HSE12s predicts that the (112̄0) surface plane of trigonal PdNiSn₂ intermetallic (P3̄m1) (8.0 Å thick) has a work function of 4.48 eV.
r2SCAN predicts that a 2D slab of TiV₂Se₆ (titanium vanadium selenide) has a work function of 5.53 eV.
r2SCAN predicts that a neutral Si-on-Te antisite in a sheet of Si2Te (24-atom cell) (remark: doubtful) has a work function of 4.20 eV.
LDA gives the (101̄0) surface plane of rhombohedral KBiTe₂ (potassium bismuth telluride) (R3̄m) (7.8 Å thick) a work function of 4.38 eV.
PBEsol predicts that the (110) surface plane of cubic TiRuCoGe (titanium ruthenium cobalt germanide) (F4̄3m) (6.3 Å thick) has a work function of 4.49 eV.
r2SCAN predicts that the (001) surface of ScNbGe (I4/mmm) (7.4 Å film) has a work function of 2.91 eV.
r2SCAN predicts that the (111) surface of SrTl3 (Pm-3m) (11.3 Å film) (remark: doubtful: the cells may differ in a second way, such as a distortion that only some of them made, so their differences needn't come from the stated change) has a work function of 3.30 eV.
optB88-vdW gives the (110) surface plane of tetragonal Ta₈V intermetallic (I4/mmm) (13.8 Å thick) a work function of 5.09 eV.
BEEF-vdW gives the (001) surface plane of orthorhombic SrCaInN (strontium calcium indium nitride) (Cmcm) (9.9 Å thick) a work function of 3.34 eV.
vdW-DF2 gives the (100) surface plane of orthorhombic Ba₆Au₂Al intermetallic (Fmmm) (11.4 Å thick) a work function of 2.88 eV.
HSE03 predicts that the (100) surface plane of tetragonal TiNiGe₂ (titanium nickel germanide) (P4/nmm) (5.5 Å thick) has a work function of 4.53 eV.
r2SCAN+SOC predicts that the (0001) surface plane of hexagonal Pt₃Al₂ intermetallic (P6₃/mmc) (19.4 Å thick) has a work function of 4.84 eV.
LDA gives the (010) surface plane of orthorhombic Sc₃Cu intermetallic (Immm) (9.5 Å thick) a work function of 3.43 eV.
PBEsol gives the point defect Sb(Te)× (site 8 of 9) in a sheet of Sc₂Bi₂Sb₂Te₉ (30-atom simulation cell) (remark: doubtful) a work function of 5.20 eV.
mBEEF predicts that a film, in (110) orientation, of Pd₈Cu intermetallic (≈12-Å-thick layer, film plane {100} in the underlying cubic frame, outermost Pd exchanged for Ni) has a work function of 4.26 eV.
HSE06 predicts that the (111) surface plane of cubic Ni₂As (nickel arsenide) (Fm3̄m) (6.2 Å thick) has a work function of 4.53 eV.
PBEsol gives the (111) surface plane of cubic VRu₃ intermetallic (Pm3̄m) (6.5 Å thick) a work function of 4.94 eV.
PBEsol predicts that the (001) surface plane of orthorhombic Ni₅SnAs₂ (nickel tin arsenide) (Immm) (5.6 Å thick) has a work function of 5.02 eV.
HISS predicts that the (101̄0) surface plane of hexagonal Sc₃Pt₂Sn₃ intermetallic (P6̄2m) (19.3 Å thick) has a work function of 3.97 eV.
HSE06 gives the (100) surface plane of tetragonal TiNb₂ intermetallic (I4/mmm) (11.4 Å thick) a work function of 3.56 eV.
r2SCAN predicts that a (10-11) film of Ti4Mo3 (about 11 Å thick ({433} on the underlying cubic axes), with Hf for the outermost Ti) has a work function of 3.06 eV.
LDA gives the (110) surface of ScTiIrNi (F-43m) (8.8 Å film) a work function of 3.58 eV.
r2SCAN gives a (010)-oriented orthorhombic Sc₄CP₂ surface (Pbam) (10.3 Å thick) a work function of 2.75 eV.
LDA predicts that the point defect V(As)× in a sheet of AsSe₂ (30-atom simulation cell) has a work function of 5.39 eV.
PBEsol predicts that the (112̄0) surface plane of rhombohedral MgScS₂ (magnesium scandium sulfide) (R3̄m) (3.6 Å thick) has a work function of 2.98 eV.
r2SCAN gives a film, in (001) orientation, of Ba₃Ag₂Sn₂ intermetallic (around 8 Å in thickness, indices relative to the ordered structure's axes, outermost Sn exchanged for Pb) a work function of 2.68 eV.
SCAN+rVV10 gives the (110) surface of Mg2Zr2Ti (I4/mmm) (8.5 Å film) a work function of 3.69 eV.
r2SCAN gives the (100) surface plane of tetragonal HfTaAg intermetallic (P4/nmm) (13.5 Å thick) a work function of 3.73 eV.
PBEsol predicts that the (101̄0) surface plane of hexagonal Y₃CoAl₃Sn₂ intermetallic (P6̄2m) (12.4 Å thick) has a work function of 3.51 eV.
HISS+SOC predicts that the (010) surface of Mo2C (Pnnm) (5.2 Å film) has a work function of 3.58 eV. Experimentally, Mo2C (phase not stated) has a work function of 4.74 eV.
PBEsol gives the (010) surface of CrCo5 (Cm) (6.2 Å film) (remark: doubtful: the cells may be in different spin or electronic states, so their differences needn't come from the stated change) a work function of 4.52 eV.
BLYP predicts that the (101̄0) surface plane of trigonal PtAgBi₂ intermetallic (P3̄m1) (3.8 Å thick) (remark: doubtful) has a work function of 4.00 eV.